Computed values

Mo2WS3Se3 (space group Cm, monoclinic), atomically thin sheet, 1L by HSE06@PBE -> computed minimum direct band gap 2.240 eV
SnAu2La (space group Fm-3m, cubic) by PBE -> E_f -0.7 eV per atom